CCCHCC_ads on ruthenium (10-11) was studied in rev-vdW-DF2, where its net Bader charge of the adsorbate equals -1.41 e, its ΔWF on adsorption, 0.93 nm² per adsorbate equals -0.29 eV and its highest adsorbate normal-mode frequency (harmonic approximation) equals 3029 cm⁻¹.
Within RPBE//rev-vdW-DF2, the cyclo[CH2CH2CH2CH2CH2CH2] surface species on rhodium (111) (remark: the same calculation in rev-vdW-DF2 missed its lab check) is found to have an E_ads (negative if bound) of 0.38 eV and a ΔE_form (ref. CH4(g) and H2(g)) of 5.09 eV.
A nickel-on-silicon substitution in zinc-blende SiGe (ordered-alloy cell, N↑ − N↓ equivalent to 2 μB with defect charge 0 and 1 μB with defect charge -1) was studied in HISS (remark: the same atoms are lower as another defect; the spin is unsure; such values missed their lab check), where its emission linewidth at 0 K for electron capture by the 0 charge state equals 0.05 eV and its emission linewidth at 0 K for hole capture by the -1 charge state equals 0.07 eV.
Within r2SCAN+rVV10, a shorted capacitor of tetragonal (P4mm) BaTiO3 (001) between Pt(001) electrodes (17 cation planes thick, ending in BaO, fcc Pt strained to fit the film, abrupt single-domain model, planes counted from the interface that the polarization points away from) (remark: not checked against measurements) is found to have an electronic density of states D(E_F) in cation layer 1 of 0.013 per eV per cation, an electronic density of states D(E_F) in cation layer 2 of 0.024 per eV per cation, an electronic density of states D(E_F) in cation layer 3 of 0.00031 per eV per cation, an electronic density of states D(E_F) in cation layer 4 of 0.0016 per eV per cation, an electronic density of states D(E_F) in cation layer 5 of 1.2e-05 per eV per cation and an electronic density of states D(E_F) in cation layer 6 of 0.00012 per eV per cation.
interstitial H in amorphous In-Ga-Zn oxide (In:Ga:Zn = 2:1:3) (162-atom sample no. 1) was studied in DD-PBE0 + transition-state theory with r2SCAN prefactors (remark: a learned potential made the glass; the activation energy is too high, to judge by measurements), where its activation energy of the defect diffusion coefficient, charge +1, 100–400 °C equals 1.38 eV and its log₁₀(D₀ / cm² s⁻¹) for charge state +1, 100–400 °C equals -1.5.
OH on the silanol-free α-quartz SiO2(0001) surface terminated by Si–O–Si bridges (coverage 0.70 × 10¹⁴ cm⁻², molecular state) was studied in r2SCAN+rVV10 (remark: a bond of the surface opens), where its net Bader charge of the adsorbate equals -0.82 e, its ΔE_vac on adsorption equals -0.20 eV and its absolute Hirshfeld spin moment of the adsorbate equals 0.00 μ_B.
Within r2SCAN+rVV10, the reaction CH2* → CH* + H* (decomposition of an adsorbed fragment; the group's H moves to a surface Si atom that is two bonds from its site) bridging the two atoms of one dimer (Si and Si) on otherwise clean Si(001)-2×1 (2.36 nm² cell) is found to have a TS distance between the H and Si atoms that become bonded of 1.68 Å, a TS bond length of the C–H bond that is cleaved of 1.91 Å and a lower bound on the imaginary frequency of the transition state of 962 cm⁻¹.
A tungsten-on-zirconium substitution in baddeleyite (zirconium dioxide) (most stable configuration of each charge state) was studied in HSE06 (remark: the supercell may bias an open shell's anisotropy; not checked against measurements), where its thermodynamic transition level ε(+2/+1) relative to the valence band maximum at a hydrostatic volumetric strain of -1.5% equals 2.968 eV, its thermodynamic transition level ε(+2/+1) relative to the valence band maximum at a hydrostatic volumetric strain of +1.5% equals 2.977 eV, its (+2/+1) charge transition level above the VBM at -2% biaxial strain in the (001) plane equals 3.106 eV, its (+2/+1) charge transition level above the VBM at +2% biaxial strain in the (001) plane equals 2.928 eV, its (+2/+1) charge transition level above the VBM at -1% strain under uniaxial stress along [100] equals 2.995 eV and its (+2/+1) charge transition level above the VBM at +1% strain under uniaxial stress along [100] equals 2.926 eV.
Within rev-vdW-DF2, CNH_ad → CN_ad + H_ad on RhSi(011) (MnP-type, Si-terminated, axes b < a < c) (remark: this method missed its lab check) is found to have an activation energy from the adsorbed reactant of 0.95 eV.
the reaction Mo((CH3)3CN)2(N(CH3)2)2* + H* → Mo((CH3)3CN)2(N(CH3)2)* + HN(CH3)2* on Mo/N-terminated β-Mo2N(001) was studied in RPBE//rev-vdW-DF2 (remark: this method puts whole depositions too far uphill; the program warned about an electronic state), where its ΔE of reaction with adsorbates at infinite separation equals -0.82 eV.
Mo adatom on a free-standing 1T-ZrS2 monolayer with a nearest-neighbour S divacancy across the layer, one vacancy in the top and one in the bottom face was studied in RPBE on r2SCAN+rVV10 geometries (remark: the same calculation in r2SCAN+rVV10 missed its lab check; may not be converged; includes a lasting relaxation of the sheet; the empty opening is metastable), where its energy at the top of the pass-through barrier, relative to the atom far from the sheet equals -2.25 eV and its ΔE_TS for passing through the sheet (ref. adatom on pristine sheet) equals 1.37 eV.
self-trapped holes (a peroxide at charge +2) in amorphous In-Ga-Zn oxide (In:Ga:Zn = 3:1:1) (on atoms within a few Å of an O site at the top of the valence band, originally bonded to Zn at 1.98 Å, Ga at 2.01 Å, In at 2.14 Å, In at 2.27 Å) was studied in HISS (remark: a learned potential made the glass; not checked against measurements, and a related check on crystals missed; a single hole may be bound too weakly; one site in one model), where its charge-state transition level (+2/+1) under the CBM equals 1.23 eV, its charge-state transition level (+1/0) under the CBM equals 2.33 eV, its charge-state transition level (+2/+1) referenced to the VBM equals 1.78 eV and its charge-state transition level (+1/0) referenced to the VBM equals 0.68 eV.